Crystal  Space group  Theory  Remark  Result
Cu1 Pd1 Sr1  #62  r2SCAN  -  ρ 6.73 g cm⁻³; energy above the convex hull of competing phases 67 meV atom⁻¹; density of states at the Fermi energy 0.35 per eV per atom
Fe2 La2 Ni15  #166  r²SCAN, with independent particles  -  extinction coefficient κ of the film at a wavelength of 193 nm 1.96; real part of the film's complex refractive index at 193 nm 1.04; absorber thickness for OD = 3 at λ = 193 nm 57 nm
Ag1 N4 Sr8  #166  r²SCAN+rVV10  -  formation energy from the elements -0.65 eV atom⁻¹
Er1 O1 Si1  #164  r²SCAN+rVV10  4f moments left out  magnetization M 0.00 Bohr magnetons per atom
N2 Sr1 Zn2 (10-11) surface  #164  r2SCAN  -  surface energy γ 0.71 J m⁻²
Ca6 In1 Rh2  #71  r2SCAN  -  magnetization M 0.00 Bohr magnetons per atom
Co4 Ga1 Mn3  #123  r2SCAN  -  formation energy from the elements -0.16 eV atom⁻¹
CoNi2  Immm  r2SCAN  -  ρ 9.24 g cm⁻³; energy above the convex hull of competing phases 6 meV atom⁻¹; cohesion energy 4.69 eV atom⁻¹; density of states at the Fermi energy 0.75 per eV per atom